DFT results

Ba3YBi2O9 (P-3m1) / DFT-r2SCAN / Bi–O nearest-neighbor distance: 2.10 Å / Y–O nearest-neighbor distance: 2.21 Å / Ba–O nearest-neighbor distance: 3.05 Å
LuFe2Si2 (I4/mmm) / DFT-r2SCAN / NN Si–Si separation: 2.34 Å / Fe–Si nearest-neighbor distance: 2.38 Å / Lu–Si nearest-neighbor distance: 2.92 Å
C13H16Cl2N4O4S (P-1) / r²SCAN+rVV10 / C–Cl nearest-neighbor distance: 1.73 Å
Dy5Ga3 (I4/mcm) / DFT-r2SCAN / NN Ga–Ga separation: 2.60 Å / Dy–Ga nearest-neighbor distance: 3.02 Å
Y2Zn3Ge (Pmm2) / DFT-r2SCAN / NN Zn–Zn separation: 2.41 Å / Zn–Ge nearest-neighbor distance: 2.46 Å / Y–Ge nearest-neighbor distance: 3.08 Å / Y–Zn nearest-neighbor distance: 3.08 Å
Mg3Ag4Al4 (Immm) / DFT-r2SCAN / Ag–Al nearest-neighbor distance: 2.55 Å / Mg–Ag nearest-neighbor distance: 2.87 Å
Pd5ZnIn2 (Pbam) / DFT-r2SCAN / Pd–Zn nearest-neighbor distance: 2.61 Å / Pd–In nearest-neighbor distance: 2.74 Å
BaZn12 (I4/mmm) / DFT-r2SCAN / NN Zn–Zn separation: 2.57 Å / Ba–Zn nearest-neighbor distance: 3.29 Å
ilmenite-type MnSnO3 / r²SCAN+U / Sn–O nearest-neighbor distance: 2.04 Å / Mn–O nearest-neighbor distance: 2.13 Å
MgRuZn (Imma) / DFT-r2SCAN / NN Ru–Ru separation: 2.52 Å / NN Zn–Zn separation: 2.52 Å / Mg–Zn nearest-neighbor distance: 2.95 Å
Fe2RhPd (P4/mmm) / DFT-r2SCAN / Fe–Pd nearest-neighbor distance: 2.63 Å / Fe–Rh nearest-neighbor distance: 2.63 Å
Yb2W2C3 (C2/m) / DFT-r2SCAN / W–C nearest-neighbor distance: 2.02 Å / Yb–C nearest-neighbor distance: 2.42 Å
Ca3LaSn2 (Pmc21) / DFT-r2SCAN / Ca–Sn nearest-neighbor distance: 3.18 Å / La–Sn nearest-neighbor distance: 3.36 Å
Fr3KTe2O8 (P-3m1) / DFT-r2SCAN / Te–O nearest-neighbor distance: 1.81 Å / K–O nearest-neighbor distance: 2.74 Å / Fr–O nearest-neighbor distance: 2.92 Å
CuSnO(AsO4) (C2/c) / DFT-r2SCAN / As–O nearest-neighbor distance: 1.69 Å / Cu–O nearest-neighbor distance: 1.91 Å / Sn–O nearest-neighbor distance: 2.00 Å
Sr4MgGa3 (Pmm2) / DFT-r2SCAN / NN Ga–Ga separation: 2.60 Å / Mg–Ga nearest-neighbor distance: 2.77 Å / Sr–Ga nearest-neighbor distance: 3.34 Å / Sr–Mg nearest-neighbor distance: 3.52 Å
Sc4Pd2AgGa (R-3m) / DFT-r2SCAN / Sc–Pd nearest-neighbor distance: 2.84 Å / Sc–Ga nearest-neighbor distance: 2.88 Å / Sc–Ag nearest-neighbor distance: 2.90 Å
Cs2NbCl4F2 (C2/m) / r²SCAN+rVV10 / Nb–F nearest-neighbor distance: 1.91 Å / Nb–Cl nearest-neighbor distance: 2.46 Å / Cs–F nearest-neighbor distance: 3.24 Å
SrZnC (C2/m) / DFT-r2SCAN / NN C–C separation: 1.26 Å / NN Zn–Zn separation: 2.45 Å / Sr–C nearest-neighbor distance: 2.71 Å
SnGe3S4 (Pm) / r²SCAN+rVV10 / Ge–S nearest-neighbor distance: 2.41 Å / Sn–S nearest-neighbor distance: 2.60 Å
UVF6 (Fm-3m) / r²SCAN+U / V–F nearest-neighbor distance: 2.06 Å / U–F nearest-neighbor distance: 2.19 Å
CaReN3 (C2/c) / DFT-r2SCAN / Re–N nearest-neighbor distance: 1.73 Å / Ca–N nearest-neighbor distance: 2.37 Å
LaScS2 (R-3m) / DFT-r2SCAN / Sc–S nearest-neighbor distance: 2.63 Å / La–S nearest-neighbor distance: 2.93 Å
Pr2H2SeS (P-3m1) / DFT-r2SCAN / Pr–H nearest-neighbor distance: 2.32 Å / Pr–S nearest-neighbor distance: 3.00 Å / H–Se nearest-neighbor distance: 3.07 Å